DFT results

Compound, Symmetry, System, Method, Remark, Surface energy [J m-2], experiment
(001)-oriented β-tin Si surface, I41/amd, 8.6 Å thick film, DFT (LDA), doubtful: it includes the strain energy of another functional's geometry, 1.26, "Si (Fd-3m): surface energy 1.24 J/m² (single crystal, solid-vapour)"
(11-20)-oriented MoTiC2 surface, P-6m2, 7.1 Å thick film, RPBE, doubtful: it includes the strain energy of another functional's geometry, 2.00, -
(010)-oriented m-ZrO2 surface, -, 5.2 Å thick film, DFT (LDA), -, 2.74, "ZrO2 (monoclinic, P21/c): mean surface energy 2.9 J/m² (surface enthalpy, hydrated surface, averaged over facets, calorimetry on nanoparticles)"
(10-10)-oriented InP surface, P63/mmc, 13.4 Å thick film, PET-OMat-S (machine-learned potential), -, 0.52, "InP (F-43m): surface energy 0.86 J/m² (single crystal, (110) face, indentation bend fracture)"
V5S4, I4/m, "(110) surface, 12.5 Å film", DFT-PBEsol, -, 1.08, -
(010)-oriented GeSiAs2O surface, Cc, 9.5 Å thick film, AM05, doubtful: it includes the strain energy of another functional's geometry, 0.57, -
(11-20)-oriented CaMg surface, R-3m, 11.1 Å thick film, PET-OMat-S (machine-learned potential), -, 0.42, -
(110)-oriented HfSiO4 surface, I41/amd, 9.2 Å thick film, DFT (LDA), -, 1.63, -
(11-20)-oriented InGaAlAs3 surface, P3m1, 6.2 Å thick film, SevenNet-l3i5 (machine-learned potential), -, 0.53, -
(110)-oriented rock-salt InTe surface, -, 20.0 Å thick film, RPBE, doubtful: it includes the strain energy of another functional's geometry, 0.18, -
(100)-oriented alpha-Nb2C surface, Pnma, 21.7 Å thick film, PET-MAD-S 1.6 (machine-learned potential), -, 3.21, -
(0001)-oriented hexagonal close-packed Lu surface, -, 21.9 Å thick film, DFT-r2SCAN, doubtful: it includes the strain energy of another functional's geometry, 1.29, -
CdCoF4, Cmmm, "(010) surface, 3.5 Å film", RPBE, -, 0.60, -
Pd2Pt4Ge3, Amm2, "(010) surface, 17.3 Å film", DFT-PBE, -, 1.29, -
(001)-oriented Co3Pd2 surface, C2/m, 8.2 Å thick film, MEAM (force field), -, 2.19, -
SiO2, Pna21, "(010) surface, 14.2 Å film", DFT-PBEsol, doubtful: it includes the strain energy of another functional's geometry, 2.01, "SiO2 (phase not stated): mean surface energy 0.2577 J/m² (powder, filler surface in air, sum of dispersion and polar components, gravimetric wetting measurement)"